Computed values

Crystal; Symmetry; Method; Result; experimental value
tetragonal intermetallic Ca₂Ni₃RhSn₄; P4̄m2; DFT-r2SCAN; "saturation magnetization 0.024 T; spin polarization of the density of states at the Fermi level 9 %"; -
monoclinic Tl₃Mn₂SbSe₆; C2/m; r2SCAN+rVV10; "saturation magnetization 0.32 T; spin polarization of the density of states at the Fermi level 88 %"; -
triclinic Cu₃MgV₄O₁₄ (copper magnesium vanadium oxide); P1; DFT-r2SCAN; saturation magnetization 0.040 T; -
monoclinic Ba₃Ac₂PuN₆ (barium actinium plutonium nitride); C2/m; DFT-r2SCAN; saturation magnetization 0.096 T; -
orthorhombic La₆MgGe₂ (lanthanum magnesium germanide); Immm; DFT-r2SCAN; "saturation magnetization 0.038 T; spin polarization of the density of states at the Fermi level 2 %"; -
monoclinic La₂AgSi (lanthanum silver silicide); P2₁/m; DFT-r2SCAN; "saturation magnetization 0.091 T; spin polarization of the density of states at the Fermi level 36 %"; -
monoclinic Cs₂PbV₃F₁₂ (cesium lead vanadium fluoride); C2/m; r2SCAN+U; saturation magnetization 0.27 T; -
monoclinic Rb₃Ce₂NpS₆ (rubidium cerium neptunium sulfide); C2/m; r2SCAN+rVV10; saturation magnetization 0.20 T; -
tetragonal Cu₄CrTe₄ (copper chromium telluride); I4̄2m; DFT-r2SCAN; "saturation magnetization 0.14 T; spin polarization of the density of states at the Fermi level 34 %"; -
triclinic Bi₆CdNb₃O₁₈ (bismuth cadmium niobium oxide); P1; DFT-r2SCAN; saturation magnetization 0.029 T; -
monoclinic Cs₂NiPuO₆ (cesium nickel plutonium oxide); C2/m; r2SCAN+U; saturation magnetization 0.12 T; -
cubic Cu₂MgMn₃O₈ (copper magnesium manganese oxide); P4₃32; r2SCAN+U; saturation magnetization 0.73 T; CuMg0.5Mn1.5O4 (alloy, spinel, Fd-3m): saturation moment per atom 0.399 μB (4.2 K, treated at 900 C in O2, furnace cooled)
hexagonal Eu₄Mg₃H₁₄ (europium magnesium hydride); P6̄2m; DFT-r2SCAN; saturation magnetization 1.31 T; -
monoclinic TlCrGeTe₃; P2₁/m; r2SCAN+rVV10; "saturation magnetization 0.20 T; spin polarization of the density of states at the Fermi level 90 %"; -
orthorhombic UFeSi (uranium iron silicide); Pnma; DFT-r2SCAN; "saturation magnetization 0.12 T; spin polarization of the density of states at the Fermi level 12 %"; -
tetragonal Ag₅PdF₈ (silver palladium fluoride); I4̄; DFT-r2SCAN; saturation magnetization 0.062 T; -
rhombohedral Ba₃Tc₂O₉ (barium technetium oxide); R3̄m; DFT-r2SCAN; "saturation magnetization 0.12 T; spin polarization of the density of states at the Fermi level 100 %"; -
Hf5Fe3; P4/mmm; DFT-r2SCAN; "saturation magnetization 0.32 T; spin polarization of the density of states at the Fermi level -13 %"; -
rhombohedral Fr₂RbEuCl₆ (francium rubidium europium chloride); R3̄m; r2SCAN+rVV10; saturation magnetization 0.18 T; -
orthorhombic intermetallic RhIr₂Pt₆; Fmmm; DFT-r2SCAN; "saturation magnetization 0.32 T; spin polarization of the density of states at the Fermi level 15 %"; -
tetragonal LaCeSe₂F₂; P4mm; DFT-r2SCAN; saturation magnetization 0.095 T; -
orthorhombic VFe₁₄Ge (vanadium iron germanide); Cmmm; DFT-r2SCAN; "saturation magnetization 2.07 T; spin polarization of the density of states at the Fermi level -37 %"; -
monoclinic Tl₂Ce₂NpS₆ (thallium cerium neptunium sulfide); C2/m; r2SCAN+rVV10; saturation magnetization 0.18 T; -
orthorhombic intermetallic Co₂Ni; Cmcm; DFT-r2SCAN; "saturation magnetization 1.58 T; spin polarization of the density of states at the Fermi level -61 %"; -